Simulation summary

rVV10 gives an ultrathin sheet of Ga$_2$AsI [No. 8] (N = 2 layers) a work function Φ of 4.91 eV.

AM05 predicts that a (001)-oriented surface of TiAu$_2$ intermetallic [No. 139] (d$_{slab}$ = 16.9 Å) has a work function Φ of 4.97 eV.

DFT (PBE) gives the (001) surface of CoPtNi2Si4 [P21/m] (7.7 Å film) a work function Φ of 5.17 eV.

DFT (PBEsol) gives a (110) slab of ordered Sc$_{0.5}$In$_{0.5}$N (thickness ≈ 9 Å, indexed as {100} in the underlying cubic cell, Y substituted for the outermost Sc) a work function Φ of 3.36 eV.